DFT results

Mg₂PdIn₈ (P4/mmm) was studied in DFT (r2SCAN), where its G equals 12.9 GPa, its Young's modulus E equals 35.8 GPa, its negative ratio of transverse to axial strain equals 0.39, its mass per unit volume equals 6.90 g/cm3, its bulk modulus equals 52.4 GPa and its A^U equals 0.08.

Ni4InSi (Pmc21) was studied in DFT (r2SCAN), where its interband imaginary permittivity ε″ at 3 eV equals 9.7 and its interband imaginary permittivity ε″ at 5 eV equals 9.5.

Within DFT (r2SCAN), WCo₃ (I4/mmm) is found to have a mean W Bader volume of 13.5 Å^3 and a mean Co Bader volume of 10.8 Å^3.

Ti4RuIr3 (Fmmm) was studied in DFT (r2SCAN), where its G equals 89.6 GPa, its Young's modulus E equals 239 GPa, its negative ratio of transverse to axial strain equals 0.33, its mass per unit volume equals 12.2 g/cm3, its bulk modulus equals 238 GPa and its A^U equals 0.22.

ScSeI (Pmmn) was studied in r2SCAN+rVV10, where its hull distance equals 0.0 meV per atom, its cohesive energy Ec equals 4.53 eV atom⁻¹, its mass per unit volume equals 4.51 g/cm3 and its energy of formation including the spin-orbit interaction equals -1.730 eV atom⁻¹.

Rb₄LiZn₃F₁₂ (Im-3m) was studied in DFT (r2SCAN), where its stiffness coefficient c11 equals 88.2 GPa, its stiffness coefficient c12 equals 48.3 GPa and its stiffness coefficient c44 equals 40.6 GPa.

C15H20N2O (Cc) was studied in r2SCAN+rVV10, where its hull distance equals 135 meV per atom, its cohesive energy Ec equals 4.73 eV atom⁻¹ and its mass per unit volume equals 1.27 g/cm3.

TlMnIO₆ (P312) was studied in hybrid DFT (HSE06), where its calculated energy gap equals 2.72 eV.

Y₄BiSb₂As (P2/m) was studied in r2SCAN+rVV10, where its stiffness coefficient c11 equals 122 GPa, its stiffness coefficient c12 equals 34.3 GPa, its stiffness coefficient c13 equals 47.9 GPa, its stiffness coefficient c22 equals 121 GPa, its stiffness coefficient c23 equals 48.1 GPa and its stiffness coefficient c33 equals 109 GPa.

Within r2SCAN+rVV10, C₈H₁₂MnN₁₀O₂ (Cc) is found to have an electric field gradient Vzz at Mn of -3.32 ×10²¹ V/m², an EFG asymmetry parameter η at the Mn site of 0.61, a magnitude of CQ(Mn) of 26.5 MHz and a highest Mn NQR frequency of 7.47 MHz.

Within r2SCAN+rVV10, Ag₃Br₃Cl₂ (Cm) is found to have a plasma frequency of 0.42 eV, a Fermi velocity vF (rms) of 1.31 ×10⁵ m/s, a figure of merit ρ0λ of 413 ×10⁻¹⁶ Ω m², a lowest free-carrier plasma energy of 0.15 eV, a maximum plasma frequency of 0.67 eV and a best-axis ρλ of 175 ×10⁻¹⁶ Ω m².

Within DFT (r2SCAN), La₃Rh₂Zn₄ (C2/m) is found to have an interband imaginary permittivity ε″ at 0.5 eV of 97, an interband imaginary permittivity ε″ at 0.75 eV of 64, an interband imaginary permittivity ε″ at 1 eV of 35, an interband imaginary permittivity ε″ at 1.25 eV of 28, an interband imaginary permittivity ε″ at 1.5 eV of 22 and an interband imaginary permittivity ε″ at 2 eV of 14.

KLuTe₂ (P6₃/mmc) was studied in hybrid DFT (HSE06), where its calculated energy gap equals 2.01 eV.

Within DFT (r2SCAN), Eu₂MgTcO₆ (C2/m) is found to have a saturation magnetisation μ_0M_s of 1.47 T and a spin polarisation at the Fermi level of 100 %.

La₂Y₂Au₃ (I2₁3) was studied in DFT (r2SCAN), where its absorption cross section per unit volume of a small sphere in water from 400 to 700 nm equals 32 μm²/μm³ and its absorption cross section per unit volume of a small sphere in water from 700 to 1350 nm equals 4.5 μm²/μm³.

Within r2SCAN+rVV10, AcMgPbI (R-3m) is found to have a volume per atom of 37.5 A^3/atom.